Computed values

Formula, Symmetry, Case, Functional, Remark, Result, expt.
Cd12S10TeSe, "P1, no. 1", -, MS2, doubtful: it includes the strain energy of another functional's geometry, formation energy from the elements -0.6 eV per atom, -
Y3Al2InN6, "P3m1, no. 156", -, GGA-PBE, -, harmonic mean of the directional hole effective masses 0.502 mₑ, -
KTaO3, "P4mm, no. 99", -, GGA-PBEsol, -, lattice constant a 3.990 Å; c lattice constant 3.990 Å; density ρ 7.008 g/cm3; average nearest-neighbor distance ⟨dNN⟩ 2.158 Å; mean bond length at the Ta site for 6-fold coordination 1.995 Å, "KTaO3 (cubic perovskite, Pm-3m): density 7.022 g/cm³ (calculated from crystal structure)"
Fe2CoPt, "Cmcm, no. 63", "(001) slab, 6.1 Å film", r²SCAN, -, WF 4.8 eV, -
BeMg2S2Se, "P3m1, no. 156", "Mg(Be)^0 defect, 24-atom cell", revPBE, -, theoretical largest spacing between adjacent energy levels near the Fermi level 2.759 eV; theoretical electronic gap between occupied and empty levels 2.759 eV, -
Re2N, "P6_3/mmc, no. 194", "(10-10) slab, 5.0 Å film", revPBE, -, WF 4.6 eV, -
PtSi4, P4/nbm, "(101) surface, 3.6 Å film", GGA-PBEsol, doubtful, DOS near EF (about ±0.2 eV) 0.271 states/eV per atom, -
rock-salt HfN, Fm-3m, "(110) surface, 6.4 Å film", GGA-PBE, doubtful, DOS near EF (about ±0.2 eV) 0.392 states/eV per atom, -
Cd2MgS3, "P3m1, no. 156", "(11-20) slab, 8.2 Å film", GGA-PBEsol, -, specific surface energy 0.5 J m⁻², -
chalcopyrite CuInSe2, -, "(110) slab, 6.1 Å film", HSEsol, -, theoretical band gap 1.6 eV, bulk CuInSe2 (I-42d): band gap 1.0 eV
rock-salt LiH, -, "(001) slab, 16.1 Å film", PBE0@PBE, -, electron affinity χ 1.2 eV, -
Sn3PbO4, I4mm, -, SevenNet-l3i5+D3(BJ) (machine-learned potential), -, formation energy from the elements -1.3 eV per atom, -
ordered Sn0.5Ge0.5SSe, "Pm, no. 6", -, MACE-MPA-0+D3(BJ) (machine-learned potential), without LO-TO splitting, highest phonon wavenumber at q = 0 (without LO–TO splitting) 316 cm^-1, -
Nb3B2, "P4/mbm, no. 127", "(100) slab, 6.2 Å film", GGA-PBEsol, -, WF 4.0 eV, Nb3B2 (P4/mbm): work function 3.37 eV (298 K)
Sr2CuO3, "Immm, no. 71", "(001) slab, 12.7 Å film", PBE+D3, -, WF 2.1 eV, -
chalcopyrite ZnSiAs2, -, "(110) slab, 7.9 Å film", PET-OMat-S+D3(BJ) (machine-learned potential), -, specific surface energy 0.9 J m⁻², -
ordered In0.8Al0.2P0.6Sb0.4, "Cm, no. 8", "(010) slab, 8.5 Å film", revPBE+D3(BJ), -, electron affinity χ 3.7 eV, -
ZrSnN2Cl2, "C2/m, no. 12", -, GGA-PBE, -, conduction-band effective mass 0.67 mₑ, -
tetragonal ZrO2, -, "(100) slab, 3.6 Å film", HSE, -, theoretical band gap 5.2 eV, "bulk ZrO2 (tetragonal, P42/nmc): band gap 5.8 eV"
NiTeSe, "P3m1, no. 156", -, PET-OMat-S (machine-learned potential), -, atomic volume 20 Å3/atom, -
ordered InTe0.5S0.5, -, two-dimensional (2D) nanosheet, GGA-PBEsol, -, electron affinity χ 4.5 eV, -
ordered GaSe0.25S0.75, "Cm, no. 8", "two-dimensional (2D) nanosheet, 3 layers", PBE+D3(BJ), -, cleavage energy 0.3 J m⁻², -
ordered NaTa0.25Nb0.75O3, "Im-3m, no. 229", -, GGA-PBE, doubtful: it includes the strain energy of another functional's geometry, "E_mix (ref. NaTaO3 and NaNbO3, both Pm-3m) 0.204 meV per atom", -
ordered W0.5Mo0.5S2, "Cm, no. 8", "two-dimensional (2D) nanosheet, 1 layer", DFT-LDA, -, electron affinity χ 4.3 eV, -
NbW3Te2S2Se4, -, sheet, DFT-LDA, doubtful: it includes the strain energy of another functional's geometry, ΔE_mix vs. isostructural 2D NbW3S4Se4 and 2D NbW3Te4Se4 7.265 meV per atom, -
Bi2In2As3Br3, "Cm, no. 8", "two-dimensional (2D) nanosheet, 3 layers", PBE+D3, doubtful, WF 5.3 eV, -
AuCuSnBi, "P3m1, no. 156", "(11-20) slab, 8.9 Å film", GGA-PBEsol, -, theoretical band gap 0.0 eV, -
ZnSnBr6, "R3, no. 146", "two-dimensional (2D) nanosheet, 3 layers", HSE06@PBE, doubtful, electron affinity χ 5.0 eV, -
YScN2, "P4/mmm, no. 123", "(110) slab, 21.3 Å film", GGA-PBEsol, doubtful: the gap is so narrow that the bands may be crossed or inverted, theoretical lowest direct band-gap energy E_dir 0.019 eV, -
FeSi-type OsSi, "P2_13, no. 198", "(001) slab, 7.2 Å film", GGA-PBE, -, WF 4.9 eV, -
Al4GeO8, "C2/m, no. 12", -, GGA-PBE, -, formation energy from the elements -2.7 eV per atom, -
rutile HfO2, -, "V(O)^0 defect, 24-atom cell, O-rich", GGA-PBEsol, -, formation energy E_f 7.1 eV, -